Calculations on Cd1 Mg3 O4 [No. 115] with PBEsol+SOC yield an electron band mass of 0.31 m_0.